First-principles data

## YSc2InN in P4/mmm, neutral H interstitial, 30-atom cell, from the pure elements
r2SCAN+SOC results
defect formation enthalpy ΔHf: 0.11 eV

## FeAl2 in Fd-3m, neutral Fe vacancy, 24-atom cell, Al-rich
LAK results
remark: doubtful: it includes the strain energy of another functional's geometry
defect formation enthalpy ΔHf: -1.29 eV

## Ti2GaC in No. 160
r2SCAN+SOC results
density of states within about 0.2 eV of the Fermi energy: 0.294 states/eV per atom
avg. Fermi velocity vF: 4.814 10⁵ m/s

## GdScO3 in P21/m, (001) surface, 12.0 Å film
hybrid DFT (HSE06) results
ionisation energy: 6.42 eV

## NbCo3Al2 in No. 123
DFT-PBEsol results
frequency of the lowest Γ-point optical mode (negative values denote imaginary frequencies): 136.4 1/cm

## B-type Y2O3, Cd dopant on an Y site (site 1 of 3), 1 in every 18 substituted
DFT (r2SCAN) results
remark: doubtful: the result may have an error that comes from the set-up or the analysis
mean dopant-site bond length (CN = 7): 2.480 angstrom

## BaRuIrGe2 in No. 119, (100) surface plane, 12.8 Å slab
vdW-DF2 results
density of states within about 0.2 eV of the Fermi energy: 0.511 states/eV per atom

## TaPt in No. 129, Ni dopant on a Pt site, 1 in every 16 substituted
DFT-PBEsol results
ΔE_sub: 0.78 eV